Si: the Si(001) surface with 2 As and 4 H added, structure 719ee2 by PBEsol → energy referenced to the starting point -0.74 eV